DFT results

Crystal, System, Method, Remark, Result
"Br-covered Ru(10-10) at a coverage of 8.7 Br atoms/nm², starting from the clean surface", "reaction 1/2 Br2(g) → Br(surface), A = 0.92 nm² per surface cell", RPBE//r2SCAN+rVV10, r2SCAN+rVV10 missed its lab check; r2SCAN+rVV10's magnetism here may be an artefact, "average reaction energy from zero to this coverage -1.52 eV; avg. reaction energy, initial coverage 6.5 nm⁻², final coverage as stated -0.85 eV"
reconstructed clean C54-TiSi2(001) after adsorption of 3.8 S per nm², "reaction H2S(g) → S(surface) + H2(g), A = 1.57 nm² per surface cell", r2SCAN+rVV10, "not checked against measurements; a rebuilt layer, which a real surface needn't reach", average reaction energy from zero to this coverage -2.04 eV
"Cl-passivated Ge(111) slab, one Cl per top Ge atom, with 6.4 Cl per square nanometre adsorbed on it", "reaction 1/2 Cl2(g) → Cl(surface), A = 1.25 nm² per surface cell", RPBE//r2SCAN+rVV10, "r2SCAN+rVV10 missed its lab check on metals; a rebuilt layer, which a real surface needn't reach", "average reaction energy from zero to this coverage -0.92 eV; avg. reaction energy, initial coverage 4.8 nm⁻², final coverage as stated -1.15 eV"
"S-covered Rh(100) at a coverage of 3.5 S atoms/nm², starting from the clean surface", "reaction S(g) → S(surface), A = 1.15 nm² per surface cell", RPBE//r2SCAN+rVV10, r2SCAN+rVV10 missed its lab check, average reaction energy from zero to this coverage -5.44 eV
F-containing a-Al2O3 after O → 2 F exchange at 5.4 O/nm² (rearranged structure), "reaction O(surface) + 2 HF(g) → 2 F(surface) + H2O(g), A = 1.11 nm² per surface cell", RPBE//r2SCAN+rVV10, "not checked against measurements; a rebuilt layer, which a real surface needn't reach; one patch of a glass that a learned potential made", "average reaction energy from zero to this coverage -1.10 eV; avg. reaction energy, initial coverage 3.6 nm⁻², final coverage as stated -1.45 eV"
"initially bare Nb(110), after adsorbing 19.6 H per nm²", "reaction H(g) → H(surface), 0.92 nm² cell", rev-vdW-DF2//r2SCAN+rVV10, r2SCAN+rVV10 missed its lab check, average reaction energy from zero to this coverage -3.19 eV